Simulation summary

orthorhombic Sn2AuRh (Pmma) / DFT (r2SCAN) / ΔHf -0.3 eV atom⁻¹
SrCa2CdO4 (R-3m) / hybrid DFT (HSE06) / HSE06 Fermi surface complexity factor for electrons 1 / minimum eigenvalue of the electron effective mass tensor at the HSE06 level 0.46 m_0 / me* (HSE06, heaviest direction) 0.70 m_0 / minimum same-k energy spacing from the lowest conduction band to the next near the conduction band minimum in HSE06 2.27 eV / assured Nv*K* for electrons (HSE06) 1 / assured electron density-of-states effective mass (HSE06) 0.50 m_0
monoclinic germanium(IV) selenide (P21/c) / r2SCAN+D4 / ΔHf -0.3 eV atom⁻¹ [experiment: GeSe2 (phase not stated): formation enthalpy -90 kJ/mol (298 K)]
monoclinic Ta2TiCa2RbCsO10 (P21) / DFT (r2SCAN) / theoretical density 5.99 g cm⁻³ / energy relative to competing phases 4 meV per atom / cohesive energy 6.30 eV atom⁻¹